Calculated properties

We ran MACE-MPA-0+D3(BJ) (machine-learned potential) on InAlAsSb (Pmm2, orthorhombic) (+3.6% uniaxial strain along [001], other dimensions held) and found that its energy relative to the unstrained structure is 8.644 meV per atom and its uniaxial stress σ (positive in tension) is 2.635 GPa.
When B2 MnAu (Pm-3m) (+3% biaxial strain in the (111) plane) is calculated with WC, the density of states within about 0.4 eV of the Fermi energy is 0.592 states/eV per atom and the highest spin magnetic moment among all atomic sites is 3.997 Bohr magnetons. Measurements on unstrained MnAu (CsCl type, tetragonally distorted at room temperature, P4/mmm) find an ordered moment of 4.6 μB (for Mn, extrapolated to 0 K).
When Ba$_{2}$Si (dibarium silicide) (Fm-3m, cubic) (+0.75% biaxial strain in the (001) plane) is calculated with HSE, the calculated electronic band gap is 0.29 eV.
When orthorhombic barium hydride is calculated with r²SCAN, the Debye temperature from elastic constants is 261.4 K.